According to PBEsol, monoclinic Hf3Si3N8 in Pm (remark: doubtful) has a mh* (harmonic average over directions) of 1.546 m₀. At the SCAN level, AgAlO2 in P63/mmc (+3% biaxial strain in the (0001) plane) shows a computed Eg (direct) of 3.199 eV. According to LDA, gahnite (Al2ZnO4) (-1.2% biaxial strain in the (001) plane) has a computed VBM–CBM gap of 4.3 eV. At the r2SCAN level, tetragonal Bi2Co2TiZr in P-4m2 shows a computed Eg (direct) of 1.091 eV.